{"compound": "ReSSe", "space_group": "P-6m2", "method": "PBE+D3(BJ)", "ρ [g/cc]": 9.170, "average nearest-neighbour interatomic distance [angstrom]": 2.466, "a [angstrom]": 3.176, "c [angstrom]": 12.32, "average distance from the Re site to its 6 nearest neighbors [angstrom]": 2.466}
{"compound": "Ti2CrPt", "space_group": "Fm-3m", "method": "PET-OMat-S (machine-learned potential)", "G_Hill [GPa]": 74.61, "aggregate Young's modulus Y (VRH) [GPa]": 196.9, "c11 [GPa]": 293.3, "c12 [GPa]": 126.6, "c44 [GPa]": 69.31, "polycrystalline Poisson's ratio ν (Hill average)": 0.320}
{"compound": "tetragonal PbTiO3", "space_group": "P4mm", "method": "mBJ", "reciprocal of the direction-averaged inverse hole effective mass [m₀]": 0.586}
{"compound": "WTe2", "system": "free-standing 2D crystal", "method": "Stillinger-Weber (force field)", "mean 2D Young's modulus [N/m]": 83.74}
{"compound": "PtCoGeSi", "space_group": "Pm", "system": "+3% biaxial strain parallel to (100), zero out-of-plane strain", "method": "PET-OMAD-S (machine-learned potential)", "elastic strain energy [meV atom⁻¹]": 26.09, "half-trace of the in-plane stress tensor (compression negative) [GPa]": 9.415}
{"compound": "PbCaSn2O6", "space_group": "P4/mmm", "system": "at 8 GPa", "method": "PBE", "(V − V0)/V0 [%]": -4.750}
{"compound": "CdMnSe2", "space_group": "Pm", "system": "+3% biaxial strain in the (100) plane", "method": "PET-OMat-S (machine-learned potential)", "volume [Å³ per atom]": 28.7}
{"compound": "CoF2", "space_group": "P42/mnm", "system": "+4.5% shear strain between [100] and [001]", "method": "PBEsol", "average nearest-neighbour interatomic distance [angstrom]": 1.977, "smallest first-neighbour distance of cobalt [angstrom]": 1.977, "longest Co–neighbour distance in the first coordination sphere [angstrom]": 2.063}
{"compound": "antiperovskite Cr3GaN", "method": "r2SCAN", "volume [Å³ per atom]": 11.0}
{"compound": "HfSiC2", "space_group": "R3m", "method": "PET-OMat-S+D3(BJ) (machine-learned potential)", "lowest zone-center optical phonon frequency (negative if imaginary) [cm-1]": 121.9}
{"compound": "Hg3SeTe2", "space_group": "Imm2", "method": "r2SCAN", "remark": "doubtful: it includes the strain energy of another functional's geometry", "enthalpy of formation [eV/atom]": -0.20}
{"compound": "YScAlN3", "space_group": "P3m1", "system": "under biaxial strain of -2.4% in the (10-10) plane", "method": "HSE06", "calculated E_gap [eV]": 1.21}
{"compound": "TiPtNi2Si4", "space_group": "Pm", "method": "PET-OMat-S (machine-learned potential)", "remark": "doubtful: it relaxed to a cell whose proportions differ from the given one's by over 8%", "lowest zone-center optical phonon frequency (negative if imaginary) [cm-1]": 107.8}
{"compound": "Nb3ZrN4", "space_group": "Pm-3m", "method": "PBEsol", "remark": "doubtful: it includes the strain energy of another functional's geometry", "enthalpy of formation [eV/atom]": -1.42}
{"compound": "AlB5N6", "space_group": "P3m1", "method": "PBE+D3(BJ)", "density of states N(E) averaged over approximately EF ± 0.4 eV [states/eV per atom]": 0.119}
{"compound": "GaAl6As7", "space_group": "I-4m2", "method": "PET-OMat-S+D3(BJ) (machine-learned potential)", "enthalpy of formation [eV/atom]": -0.39}
{"compound": "VW3", "space_group": "Cmmm", "system": "+2.4% biaxial strain parallel to (010), zero out-of-plane strain", "method": "r2SCAN", "average nearest-neighbour interatomic distance [angstrom]": 2.723, "smallest first-neighbour distance of tungsten [angstrom]": 2.715, "longest W–neighbour distance in the first coordination sphere [angstrom]": 3.202}
{"compound": "TiNbN2", "space_group": "Pmm2", "method": "r2SCAN", "isotropic aggregate VS [km/s]": 5.157, "θD from elastic constants [K]": 782.5}
{"compound": "Mg2GeSiN4", "space_group": "Pc", "system": "[010] axis strained uniaxially by +1.5%", "method": "PET-OMat-S (machine-learned potential)", "volume [Å³ per atom]": 11.5}
{"compound": "ZrN", "space_group": "P63/mmc", "method": "PBEsol", "ρ [g/cc]": 7.113, "average nearest-neighbour interatomic distance [angstrom]": 2.311, "a [angstrom]": 3.170, "c [angstrom]": 5.645, "average distance from the Zr site to its 6 nearest neighbors [angstrom]": 2.311, "lab value": "ZrN (Fm-3m): density = 7.32 g/cm³ (theoretical density)"}
{"compound": "MoIr", "space_group": "R-3m", "system": "+4.5% biaxial strain in the (0001) plane, other dimensions held", "method": "SevenNet-0 (machine-learned potential)", "elastic strain energy [meV atom⁻¹]": 114.9, "half-trace of the in-plane stress tensor (compression negative) [GPa]": 24.15}
{"compound": "G-phase Mg6Ni16Ge7", "method": "PBE", "enthalpy of formation [eV/atom]": -0.38}
{"compound": "InGaN2", "space_group": "P3m1", "system": "sheared by +1.5% between the [11-20] and [1-100] axes", "method": "GFN1-xTB (tight binding)", "elastic strain energy [meV atom⁻¹]": 0.404, "tangential stress [GPa]": 0.579}
{"compound": "Cs2SnI6 double perovskite", "system": "+2% [001] uniaxial strain, lateral dimensions fixed", "method": "r2SCAN", "remark": "without LO-TO splitting", "highest phonon wavenumber at q = 0 (without LO–TO splitting) [cm-1]": 158}
{"compound": "scrutinyite (PbO2)", "system": "under biaxial strain of +2% in the (100) plane", "method": "TPSS", "calculated E_gap [eV]": 0.00, "lab value": "unstrained PbO2 (β, P42/mnm): optical gap = 1.7 eV"}
{"compound": "Bi2CdS4", "space_group": "I-42d", "system": "at 4 GPa", "method": "LDA", "calculated E_gap [eV]": 0.72}
{"compound": "YVO4", "space_group": "Cmmm", "system": "at 7.5 GPa", "method": "WC", "calculated E_gap [eV]": 0.63, "lab value": "YVO4 (I41/amd) at ambient pressure: band gap = 3.7 eV (host lattice of activated phosphor)"}
{"compound": "MgCd2ZnS4", "space_group": "Pm", "system": "under biaxial strain of +2.4% in the (001) plane", "method": "r2SCAN+D4", "lowest zone-center optical phonon frequency (negative if imaginary) [cm-1]": 48.08, "ε∞ (isotropic average)": 4.963, "n_avg (long-wavelength limit, mean over directions)": 2.228}
{"compound": "Ba2GaTaO6", "space_group": "Fm-3m", "method": "HSEsol", "calculated min. direct gap [eV]": 5.402}
{"compound": "TaNbO4", "space_group": "Cmmm", "system": "at 5 GPa", "method": "PBEsol", "longest Nb–neighbour distance in the first coordination sphere [angstrom]": 2.061, "(V − V0)/V0 [%]": -1.823}
{"compound": "W5Mo2", "space_group": "Fmmm", "method": "r2SCAN", "volume [Å³ per atom]": 15.8}
{"compound": "GaVC2", "space_group": "P3m1", "system": "-0.75% uniaxial strain along [0001]", "method": "PBE", "a [angstrom]": 3.309, "c [angstrom]": 15.41, "ρ [g/cc]": 4.932, "average nearest-neighbour interatomic distance [angstrom]": 1.917, "smallest first-neighbour distance of carbon [angstrom]": 1.829, "longest C–neighbour distance in the first coordination sphere [angstrom]": 2.131}